Simulation summary

According to PBE0-D3(BJ), gaseous PCl2(OH) has a P-Cl distance (centre to ligand) of 2.069 Å, a P-O distance (centre to ligand) of 1.604 Å, an intrinsic atomic orbital charge on the central P of 0.94 e and a Bader charge on the central P of 1.90 e.